Q: What does r²SCAN give for a (210) slab of ZrNiGe (Pnma, orthorhombic) (remark: on (210), next to Ni and Zr)?
A: The energy of dissociatively adsorbed H2 with adjacent fragments, using the r²SCAN functional is -1.00 eV.

Q: What does r²SCAN give for the (10-1) surface of MgSc5N6 (C2/m) (remark: on (10−1), next to N)?
A: The energy of dissociatively adsorbed H2 with adjacent fragments, using the r²SCAN functional is -3.39 eV.